Computed values

At the HSE06+D3(BJ) level, H_i near the a-Al2O3/1L-WSe2 interface (depth 0.4 Å in 1L-WSe2 (from interface 2), 1 O neighbours at q = +1, 2 Al neighbours at q = -1) (remark: one site in one model; a metastable level; its depth differs with its charge; this method missed its lab check) shows a defect level (0/-1) above the valence band edge of monolayer WSe2 of 0.05 eV, an E_CBM(monolayer WSe2) − ε(0/-1) of 1.70 eV, a defect level (0/-1) above E_V of a-Al2O3 of 2.25 eV and an E_c − E(0/-1), amorphous Al2O3 of 3.19 eV.